Computed values

Compound & Symmetry & System & Functional & Defect formation energy [eV] \\
\hline
tetragonal Sn$_{2}$Al$_{3}$LaSr$_{2}$O$_{12}$ & No. 142 & V$_{\mathrm{O}}^{×}$, O-rich conditions & r2SCAN+rVV10 & 5.8 \\
tetragonal SnGe$_{2}$As$_{4}$ & No. 82 & V$_{\mathrm{Ge}}^{×}$, Ge-rich conditions & r2SCAN+rVV10 & 0.8 \\
hexagonal ZnMg$_{2}$BN$_{3}$ & No. 194 & V$_{\mathrm{N}}^{×}$, N-rich conditions & r2SCAN & 3.3 \\
orthorhombic Zn$_{2}$O$_{2}$H$_{2}$ & No. 36 & V$_{\mathrm{Zn}}^{×}$, Zn-rich conditions & r2SCAN & 0.9 \\
SrTi4(AsO4)6 & R-3 & neutral O vacancy, O-rich & r2SCAN & 2.2 \\
monoclinic InZnAgTe$_{3}$ & No. 8 & V$_{\mathrm{Te}}^{×}$, Te-rich conditions & r2SCAN+rVV10 & 1.8 \\
monoclinic GaLaTe$_{2}$ & No. 11 & V$_{\mathrm{Te}}^{×}$, Te-rich conditions & r2SCAN & 3.0 \\
monoclinic Pt$_{2}$Ni$_{4}$W$_{3}$ & No. 11 & V$_{\mathrm{Ni}}^{×}$, Ni-rich conditions & r2SCAN & 1.8 \\
tetragonal Zn$_{2}$PtNi$_{5}$ & No. 115 & V$_{\mathrm{Zn}}^{×}$, Zn-rich conditions & r2SCAN & 2.1 \\
monoclinic Si$_{6}$C$_{6}$H$_{7}$ & No. 8 & V$_{\mathrm{Si}}^{×}$, Si-rich conditions & r2SCAN & 0.2 \\
monoclinic NiZnNa$_{2}$O$_{4}$ & No. 13 & V$_{\mathrm{O}}^{×}$, O-rich conditions & r2SCAN+U & 1.7 \\
triclinic HfCa$_{4}$N$_{4}$ & No. 2 & V$_{\mathrm{N}}^{×}$, N-rich conditions & r2SCAN & 3.0 \\